Computed values

compound  symmetry  method  result
CaRuO4  Pbcn  r²SCAN  ΔHf -1.83 eV atom⁻¹
Sc2GaS  P63/mmc  r²SCAN+rVV10  G 54 GPa; Young's modulus E 135 GPa